{"formula": "bare monoclinic ZrO₂(-111) substrate", "case": "ordered monolayer of the thiol C11H24OS (R-SH → RS* + H*, R = 11-hydroxyundecyl, H* on a surface anion), 4.51 molecules/nm², 2 per cell", "xc": "optB88-vdW on rev-vdW-DF2 geometries", "remark": "not checked against measurements; protons moved, so the layer isn't quite the equation's product", "energy of reaction per attached molecule starting from the unfunctionalised substrate and the gas (negative if downhill) [eV]": -2.52}
{"formula": "bare Ni(111) surface", "case": "ordered monolayer of the phosphonic acid C11H25O4P (R-PO(OH)2 → RPO3H* + ½ H2, R = 11-hydroxyundecyl), 3.85 molecules/nm², 1 per cell", "xc": "rev-vdW-DF2", "remark": "not checked against measurements", "energy of reaction per attached molecule starting from the unfunctionalised substrate and the gas (negative if downhill) [eV]": -2.29, "area-normalised energy of reaction between the uncoated substrate and the vapour (negative when exothermic) [eV/nm²]": -8.8, "surface work function prior to functionalisation [eV]": 5.37}
{"formula": "bare Cu(100) surface", "case": "ordered monolayer of the carboxylic acid C8H8O2 (R-COOH → RCOO* + ½ H2, R = benzyl), 5.26 molecules/nm², 2 per cell", "xc": "optB88-vdW on rev-vdW-DF2 geometries", "remark": "not checked against measurements", "energy of reaction per attached molecule starting from the unfunctionalised substrate and the gas (negative if downhill) [eV]": -1.42}
{"formula": "α-Al₂O₃(1-102) (hydroxylated, terminal OH 4.1/nm², bridging OH 4.1/nm²)", "case": "ordered monolayer of the aminosilane C22H49NSi (O-H* + R-SiMe2(NMe2) → O-SiMe2R* + HNMe2, R = octadecyl), 2.05 molecules/nm², 1 per cell", "xc": "rev-vdW-DF2", "remark": "not checked against measurements", "energy of reaction per attached molecule starting from the unfunctionalised substrate and the gas (negative if downhill) [eV]": -2.32, "area-normalised energy of reaction between the uncoated substrate and the vapour (negative when exothermic) [eV/nm²]": -4.8}
{"formula": "wurtzite ZnO, clean (10-10) surface", "case": "ordered monolayer of the amine C6H7N (R-NH2 → RNH2*, R = phenyl), 2.39 molecules/nm², 2 per cell", "xc": "rev-vdW-DF2", "remark": "not checked against measurements", "energy of reaction per attached molecule starting from the unfunctionalised substrate and the gas (negative if downhill) [eV]": -1.68, "area-normalised energy of reaction between the uncoated substrate and the vapour (negative when exothermic) [eV/nm²]": -4.0}
{"formula": "bare Ag(111) surface", "case": "ordered monolayer of the amine C12H27N (R-NH2 → RNH2*, R = dodecyl), 4.63 molecules/nm², 1 per cell", "xc": "rev-vdW-DF2", "remark": "not checked against measurements", "energy of reaction per attached molecule starting from the unfunctionalised substrate and the gas (negative if downhill) [eV]": -1.37, "area-normalised energy of reaction between the uncoated substrate and the vapour (negative when exothermic) [eV/nm²]": -6.3, "surface work function prior to functionalisation [eV]": 4.77}
{"formula": "bare Ta(110) surface", "case": "ordered monolayer of the carboxylic acid C13H10O2 (R-COOH → RCOO* + ½ H2, R = biphenyl-4-yl), 3.72 molecules/nm², 2 per cell", "xc": "BEEF-vdW on rev-vdW-DF2 geometries", "remark": "not checked against measurements; a carboxylate has bent over, and binds through its carbon too", "energy of reaction per attached molecule starting from the unfunctionalised substrate and the gas (negative if downhill) [eV]": -3.39}
{"formula": "clean rutile TiO₂ (110) surface", "case": "ordered monolayer of the carboxylic acid C13H23F3O2 (R-COOH → RCOO* + H*, R = 12,12,12-trifluorododecyl, H* on a surface anion), 3.49 molecules/nm², 2 per cell", "xc": "r²SCAN+rVV10 on rev-vdW-DF2 geometries", "remark": "not checked against measurements; sensitive to the slab's thickness", "energy of reaction per attached molecule starting from the unfunctionalised substrate and the gas (negative if downhill) [eV]": -2.74}
{"formula": "bare GaN(10-10)", "case": "ordered monolayer of the thiol C11H22S (R-SH → RS* + H*, R = undec-10-enyl, H* on a surface anion), 3.04 molecules per nm², 1 per cell", "xc": "optB88-vdW on rev-vdW-DF2 geometries", "remark": "not checked against measurements", "energy of reaction per attached molecule starting from the unfunctionalised substrate and the gas (negative if downhill) [eV]": -3.97}
{"formula": "bare Au(111) surface", "case": "ordered monolayer of the carboxylic acid C7H6O2 (R-COOH → RCOO* + ½ H2, R = phenyl), 4.58 molecules/nm², 2 per cell", "xc": "BEEF-vdW on rev-vdW-DF2 geometries", "remark": "not checked against measurements; without the herringbone reconstruction", "energy of reaction per attached molecule starting from the unfunctionalised substrate and the gas (negative if downhill) [eV]": 0.23, "surface work function prior to functionalisation [eV]": 5.38}
{"formula": "bare tetragonal SrTiO3(001), SrO-ended", "case": "ordered monolayer of the phosphonic acid C4H11O3P (R-PO(OH)2 → RPO3H* + H*, R = butyl, H* on a surface anion), 2.2 molecules per nm², 2 per cell", "xc": "optB88-vdW on rev-vdW-DF2 geometries", "remark": "not checked against measurements; protons moved, so the layer isn't quite the equation's product; includes a rearrangement of the surface", "energy of reaction per attached molecule starting from the unfunctionalised substrate and the gas (negative if downhill) [eV]": -3.97}
{"formula": "bare Pd(111) surface", "case": "ordered monolayer of the amine C8H19N (R-NH2 → RNH2*, R = octyl), 4.36 molecules/nm², 2 per cell", "xc": "optB88-vdW on rev-vdW-DF2 geometries", "remark": "not checked against measurements; r2SCAN+rVV10's magnetism here may be an artefact", "energy of reaction per attached molecule starting from the unfunctionalised substrate and the gas (negative if downhill) [eV]": -1.75}